Computed values

## RhH(CO)4 adsorbed on Rh(111) precovered with 9.9 H per nm², 1.01 nm² cell
rev-vdW-DF2 results
remark: an adsorbed state may be short-lived; it may split as it lands
shortest Rh_ads–Rh_surf distance: 2.62 angstrom
nearest-neighbour C_ads–Rh_surf distance: 1.95 angstrom
nearest-neighbour H_ads–Rh_surf distance: 1.69 angstrom
longest Rh-C bond length in the adsorbate: 2.22 angstrom
longest C-O bond length in the adsorbate: 1.18 angstrom
d_Rh–H of the adsorbed species: 1.90 angstrom